Calculated properties

Rh₅TiSc₂B₂ in P4/mbm, #127, La(Sc), substitution level 1/8; r2SCAN; a: 9.337 Å; c: 3.132 Å; average bond length at the dopant site (17 nearest neighbors): 3.026 Å; volume change per atom: 1.978 %
AuPt₁₂Mg₃ in P4/mmm, #123; r2SCAN; a: 3.947 Å; c: 15.73 Å
In₃AuPd₄ in P4/mmm, #123; r2SCAN; a: 3.311 Å; c: 12.53 Å; density: 11.69 g/cm3; mean nearest-neighbor separation: 2.794 Å; mean nearest-neighbour (NN) distance of gold for a coordination number of 14: 2.995 Å
GaNiZr₄ in P4/mcc, #124; r2SCAN; a: 6.624 Å; c: 5.312 Å; density: 7.029 g/cm3; mean nearest-neighbor separation: 2.728 Å; minimum nearest-neighbour distance: 2.656 Å
Pd₅Sc₄Y in P4/mmm, #123, Pt(Pd) (site 2 of 3), substitution level 1/20; r2SCAN; a: 3.343 Å; c: 16.59 Å; average bond length at the dopant site (13 nearest neighbors): 3.073 Å; volume change per atom: -0.063 %
La4Ag3Sn in I4/mmm; r2SCAN; a: 5.453 Å; c: 15.47 Å; density: 7.205 g/cm3; mean nearest-neighbor separation: 3.307 Å; minimum nearest-neighbour distance: 3.289 Å
LaY2In3Te6 in C2/m, Cl substituting for Te (site 2 of 2), 1 in 18; r2SCAN; a: 7.718 Å; b-axis lattice constant: 13.36 Å; c: 8.520 Å; average bond length at the dopant site (6 nearest neighbors): 3.395 Å; volume change per atom: -1.045 %
NiPtIr₂La₆ in R3, #146, Au(Pt), substitution level 1/4; r2SCAN; a: 7.213 Å; c: 19.91 Å; average bond length at the dopant site (7 nearest neighbors): 3.068 Å; volume change per atom: 0.246 %
CaPd4Ga6 in P-6m2, Au substituting for Pd (9-fold site), 1 in 12; r2SCAN; a: 7.371 Å; c: 4.006 Å; average bond length at the dopant site (9 nearest neighbors): 2.688 Å; volume change per atom: 0.833 %
Al₂Fe₃Si₃ in P-1, #2, Sn(Si) (11-fold site), 16.7% Sn doping; HSE06; a: 4.638 Å; b-axis lattice constant: 6.323 Å; c: 7.532 Å; average bond length at the dopant site (11 nearest neighbors): 2.623 Å; volume change per atom: 5.931 %
Tl₂KBr₃ in C2/m, #12, Te(Br) (site 2 of 2), substitution level 1/15; HSE06; a: 8.186 Å; b-axis lattice constant: 14.37 Å; c: 4.776 Å; average bond length at the dopant site (6 nearest neighbors): 3.369 Å; volume change per atom: -0.071 %
Pd₃Tl₂Se₄ in Fmmm, #69; r2SCAN; a: 6.260 Å; b-axis lattice constant: 11.34 Å; c: 12.54 Å; density: 7.795 g/cm3; mean nearest-neighbor separation: 2.682 Å; minimum nearest-neighbour distance: 2.467 Å
CdRaSbF in P4/nmm, #129; r2SCAN; a: 4.691 Å; c: 10.00 Å
Cu₄Hf₃Si₂ in P-62m, #189; r2SCAN; a: 6.261 Å; c: 3.963 Å; density: 10.44 g/cm3; mean nearest-neighbor separation: 2.478 Å; minimum nearest-neighbour distance: 2.406 Å
IrFr₄O₄ in C2/m, #12; r2SCAN (remark: not the ground state); a: 10.82 Å; b-axis lattice constant: 6.811 Å; c: 6.965 Å
gamma-AlTi in P4/mmm, #123, Gd(Ti), substitution level 1/16; PBEsol; a: 2.823 Å; c: 4.056 Å; average bond length at the dopant site (12 nearest neighbors): 2.924 Å; volume change per atom: 2.479 %